Calculated properties

Crystal; Space group; System; Method; Remark; Mean defect scattering rate of 0.5 THz phonons [ns⁻¹]; Mean defect scattering rate of 1 THz phonons [ns⁻¹]; Mean defect scattering rate of 1.5 THz phonons [ns⁻¹]; Mean defect scattering rate of 2 THz phonons [ns⁻¹]; Mean defect scattering rate of 3 THz phonons [ns⁻¹]; Mean defect scattering rate of 4 THz phonons [ns⁻¹]
ZnInGaO4; R3m; Ba on In's site, ordered model, charge -1, no free-carrier scattering, 1e20 defects/cm³; r2SCAN + T-matrix and Boltzmann transport; "this method missed its lab check on dopants that give free carriers; the defect's scattering is probably a little low; the real, disordered material conducts heat much less well"; 0.019; 0.40; 25; 6.8; 54; 57